DFT results

Formula	Space group	System	Theory	Remark	Result
titanium(III) nitride (TiN)	No. 225	isolated [110] wire in vacuum, 0.75 nm in diameter,, 14 atoms per repeat, as Ti7N7	r2SCAN	magnetic here, unlike the bulk, perhaps spuriously	largest atomic magnetic moment 0.65 μB; lowest atomic magnetic moment (negative if opposed to the largest) -0.04 μB; net sum of the atomic magnetic moments (per 14-atom cell) 1.61 μB
substrate-free Hf₀.₅Zr₀.₅O₂ film with a thickness of 5 cation layers, cut parallel to the (111) plane of the polar Pca21 crystal	-	polar axis c, Hf and Zr in alternate planes, with 2 × (O replaced by NH) on each face per 45 Å² cell	r²SCAN on r²SCAN+rVV10 geometries	not checked against measurements	energy of the crystal that it was cut from relative to the bulk monoclinic (P21/c) phase 54.6 meV per cation
non-crystalline In-Ga oxide of metal composition In:Ga = 2:1	-	O atom (bonded to 3 In and 1 Ga; 3.60 Å from the defect) at interstitial H (charge -1; as H on metal; nearest metals In at 1.8 Å, In at 2.2 Å, Ga at 2.3 Å, In at 2.6 Å and Ga at 3.5 Å)	HSE06 on r²SCAN geometries	such values missed their lab check; a learned potential made the glass; usually not the lowest form at this charge	quadrupole coupling C_Q of ¹⁷O -4.09 MHz
(H₂)_i in low-density a-InGaZnO₄ (ρ = 5.24 g cm⁻³)	-	mean over sites beside voids	HSE06 + transition-state theory with r²SCAN prefactors	a learned potential made the glass; not checked against measurements	log10 of the lowest-barrier hop's rate per second (charge 0, H2 moves to another place, at 100 °C) -2.0; log10 of the lowest-barrier hop's rate per second (charge 0, H2 moves to another place, at 250 °C) 1.9; log10 of the lowest-barrier hop's rate per second (charge 0, H2 moves to another place, at 400 °C) 4.0